With r2SCAN+rVV10, we obtain for a film of cubic aluminum arsenide (110) on tetragonal AlInP2 (112) [zincblende (110)], coincidence cell 4 a W_sep of 1.07 J/m2, a d_min across the interface of 2.35 Å and an interface dipole barrier of 0.01 eV.
Calculations on a film of monoclinic InGa3N4 (010) [wurtzite (11-20)] on hexagonal gallium nitride (11-20) with r2SCAN+rVV10 yield a W_sep of 4.22 J/m2, a minimum atom–atom distance between film and substrate of 1.91 Å and a potential step due to the interface dipole of -0.28 eV.
With r2SCAN+rVV10, we obtain for a film of tetragonal cadmium tin arsenide (110) on tetragonal AlInAs2 (100) [zincblende (110)] a W_sep of 1.58 J/m2, a d_min across the interface of 2.43 Å and an interface dipole barrier of -0.14 eV.
Calculations on a film of orthorhombic CaPtO3 (010) on tetragonal CuBS2 (110) with r2SCAN+rVV10 yield a W_sep of 0.83 J/m2, a minimum atom–atom distance between film and substrate of 1.43 Å and a potential step due to the interface dipole of 2.28 eV.
Calculations on P-3m1 PtTe2(0001) on Ia-3 Dy2O3(110) with r2SCAN+rVV10 (remark: this method failed a lab check: work of separation) yield a W_sep of 0.49 J/m2.
With r2SCAN+rVV10, we obtain for a film of trigonal platinum disulfide (0001) on tetragonal BaAu2O4 (100) a W_sep of 1.10 J/m2, a minimum atom–atom distance between film and substrate of 1.56 Å and a potential step due to the interface dipole of 0.52 eV.
Calculations on a film of hexagonal vanadium aluminum carbide (0001) on orthorhombic tin tungstate (010) with r2SCAN+rVV10 (remark: this method failed a lab check: work of separation) yield a W_sep of 1.30 J/m2.
With r2SCAN+rVV10, we obtain for a film of rhombohedral RbLuS2 (10-14) on tetragonal AlGaAs2 (100) [zincblende (110)] a W_sep of 0.73 J/m2, a minimum atom–atom distance between film and substrate of 2.33 Å and a potential step due to the interface dipole of -1.65 eV.
Calculations on a film of tetragonal molybdenum dioxide (101) on cubic SrTl (111) with r2SCAN+rVV10 yield a W_sep of 1.68 J/m2 and a minimum atom–atom distance between film and substrate of 2.39 Å.
Calculations on a film of cubic rhodium (111) on tetragonal La2BiO2 (103) with r2SCAN+rVV10 yield a W_sep of 2.30 J/m2, a minimum atom–atom distance between film and substrate of 2.12 Å and a contact potential difference of 1.74 eV.
With r2SCAN+rVV10, we obtain for Rh(111) on PtCoO2(01−12) (delafossite structure) a W_sep of 2.67 J/m2, an adhesion work (no more than twice the surface energy of the metal) of 2.67 J/m2, an equilibrium contact angle of 90 degrees and a metal–substrate distance of 1.93 Å.
Calculations on Fm-3m ScSb(100) on Cmc21 BaMgF4(010) with r2SCAN+rVV10 (remark: this method failed a lab check: work of separation) yield a W_sep of 0.42 J/m2.
With r2SCAN+rVV10, we obtain for a film of tetragonal zinc germanium arsenide (110) on tetragonal Ga2AsP (100) [zincblende (110)] a W_sep of 1.84 J/m2, a d_min across the interface of 2.32 Å and an interface dipole barrier of -0.01 eV.
With r2SCAN+rVV10, we obtain for a film of hexagonal aluminum diboride (0001) on orthorhombic lead chloride (001) (remark: this method failed a lab check: work of separation) a W_sep of 0.31 J/m2.
Calculations on I4/mcm CuAl2(110) on F-43m GaSb(110) with r2SCAN+rVV10 (remark: this method failed a lab check: work of separation) yield a W_sep of 1.03 J/m2.
With r2SCAN+rVV10, we obtain for a film of tetragonal Cu2HgGeS4 (001) on cubic aluminum arsenide (100) a W_sep of 1.45 J/m2, a minimum atom–atom distance between film and substrate of 2.35 Å and a potential step due to the interface dipole of -1.06 eV.
With r2SCAN+rVV10, we obtain for molybdenum (110) in contact with Sr-ended strontium zirconate (010) (remark: this method failed a lab check: a work of adhesion's change between two substrates) a W_sep of 1.19 J/m2, an adhesion work (no more than twice the surface energy of the metal) of 1.19 J/m2 and an equilibrium contact angle of 130 degrees.
With r2SCAN+rVV10, we obtain for a film of cubic iridium (111) on hexagonal LiPd (0001) a W_sep of 3.79 J/m2, a minimum atom–atom distance between film and substrate of 2.67 Å and a contact potential difference of 1.83 eV.
With r2SCAN+rVV10, we obtain for P4/nmm LaOCl(001) on P-3m1 Ge2As2Te5(0001) a W_sep of 0.22 J/m2, a minimum atom–atom distance between film and substrate of 3.47 Å and a potential step due to the interface dipole of 0.04 eV.
Calculations on a film of tetragonal indium (110) on trigonal lanthanum oxyselenide (01-11) with r2SCAN+rVV10 (remark: this method failed a lab check: work of separation) yield a W_sep of 0.56 J/m2.
Calculations on a film of hexagonal nickel arsenide (10-10) on gallium selenide (0001) [P63/mmc] with r2SCAN+rVV10 (remark: this method failed a lab check: work of separation) yield a W_sep of 0.28 J/m2.
Calculations on Fm-3m Al(111) on R-3 ZnSnF6(01-12) with r2SCAN+rVV10 (remark: this method failed a lab check: work of separation) yield a W_sep of 0.51 J/m2.
Calculations on a film of hexagonal NbAu2 (10-10) on orthorhombic dinickel silicide (101) with r2SCAN+rVV10 yield a W_sep of 4.43 J/m2, a minimum atom–atom distance between film and substrate of 2.34 Å and a contact potential difference of -0.94 eV.
With r2SCAN+rVV10, we obtain for gold (001) in contact with ditungsten carbide (111) a W_sep of 2.95 J/m2, an adhesion work (no more than twice the surface energy of the metal) of 2.79 J/m2, an equilibrium contact angle of 0 degrees and a metal–substrate distance of 1.65 Å.